Crystal  Symmetry  System  Method  Remark  net spin moment [μ_B/atom]  expt.
Eu₂H₃Cl  P-3m1  -  r2SCAN meta-GGA  -  2.33  -
ordered FeNi₂In₀.₇₅Ga₀.₂₅  Pm-3m  -  AM05  -  0.83  -
rhombohedral bismuth ferrite  -  +6.75% shear strain between [1-100] and [0001]  HSE06 hybrid DFT  -  0.00  BiFeO3 (perovskite): saturation moment per atom 0.01 μB (in a saturating field, 5 K, weak ferromagnetism of canted antiferromagnet, epitaxial film, SQUID magnetometry)
CaFeSi2  Cmcm  at 7.5 GPa  DFT (PBEsol)  -  0.00  -
MnPt₄Fe₅  P4/m  -  v2-sregTM  -  1.91  -
TaCo₃  Pmmn  -  r2SCAN meta-GGA  -  0.84  -
MnCu4Al5  P4/mmm  -0.75% biaxial strain in the (100) plane  r2SCAN meta-GGA  -  0.23  -
TiTaO4  C2/m  -  DFT (PBEsol)  -  0.07  -
TaTi₂O₆  P-31m  P-31m order with 33% unlike pairs  MGGAC  -  0.11  -
MgLa2FeO6  C2/m  at 6 GPa  WC  -  0.20  -
TiCr₂AlC₂ (chromium titanium aluminum carbide)  P6₃/mmc  at 5 GPa  OFR2  -  0.34  -
Mn₅Rh  P4/mmm  -  MS2  -  3.35  -
WMo₂VSe₈  P3m1  -  DFT-LDA  doubtful: the smearing may have much effect on the result  0.05  -
Ni₅O₈  F-43m  -  optB88-vdW  -  0.00  -
Mn₄NiIr₃  I4/mmm  -  DFT (PBEsol)  -  1.97  -
Ca₂Cr₂O₅  P4/mmm  -  r2SCAN meta-GGA  not the ground state  0.67  -